crystal & system & method & remark & total reaction energy of the layer divided by its number of molecules [eV] & reaction energy of putting back the most weakly held molecule [eV] \\
\hline
a-Si$_3$N$_4$ slab terminated by NH$_2$ (4.3 nm⁻²) and NH (4.3 nm⁻²) & full inhibitor layer of trichloro(propyl)silane (bound by Si(nPr)Cl3 + H* → SiC3H7Cl2* + HCl), 1.16 nm² slab cell, inhibitor loading 2.6 molecules/nm² & r2SCAN+rVV10 & this method missed its lab check on layers' densities and losses; one patch of a glass that a learned potential made; sensitive to the site; the slab has a lower form & -0.23 & -0.04 \\
amorphous HfO2 with 6.7 OH per nm² & full inhibitor layer of butyltrihydroxysilane (bound by Si(nBu)(OH)3 + OH* → SiC4H11O3* + H2O), 1.19 nm² cell, 4.2 molecules per nm² & ωB97M-V//r2SCAN+rVV10 & r2SCAN+rVV10 missed its lab check on layers' densities and losses; one patch of a glass that a learned potential made; sensitive to the site; some protons have moved & -1.11 & -0.66 \\
model native oxide of W: a-WO$_3$, 4.1 OH nm⁻² & full inhibitor layer of butylphosphonic acid (bound by BuPO3H2 + OH* → PC4H10O3* + H2O), 1.46 nm² slab cell, inhibitor loading 1.4 molecules/nm² & r2SCAN+rVV10 & this method missed its lab check on layers' densities and losses; one more molecule would fit; one patch of a glass that a learned potential made & -1.14 & -1.08 \\
bare TiN(100) surface & full inhibitor layer of 3-hexyne (bound by hexyne → C6H9* + ½ H2), 1.78 nm² slab cell, inhibitor loading 2.8 molecules/nm² & rev-vdW-DF2//r2SCAN+rVV10 & r2SCAN+rVV10 missed its lab check on layers' densities and losses; its electronic state is in doubt & -0.67 & -0.34 \\